First-principles data

Crystal	System	Theory	Result
m-ZrO2	S(O), net charge -1, electron spin 1/2, host O site with 3 bonds to Zr averaging 2.09 Å, symmetry close to C1	PBEsol on HSE06 geometries	total spin population on the O atoms 0.30 electrons; total spin population on the S atoms 0.01 electrons; total spin population on the Zr atoms 0.69 electrons
rutile SnO2	Zn(Sn), net charge -1, electron spin 1/2, roughly Cs local symmetry	hybrid DFT (HSE06)	total spin population on the O atoms 1.02 electrons; total spin population on the Sn atoms -0.01 electrons; total spin population on the Zn atoms 0.00 electrons